Simulation summary

Crystal & Space group & Case & Functional & Result \\
\hline
ZrTiSi2 & Pmn21 & (110) surface & r²SCAN & surface energy γ 1.86 J/m² \\
Na2Ni3O5 & C2/m & - & r2SCAN+U+rVV10 & mass per unit volume 5.21 g cm⁻³; energy above the lowest-energy combination of other phases 26 meV atom⁻¹; density of states at the Fermi level 0.26 per eV per atom \\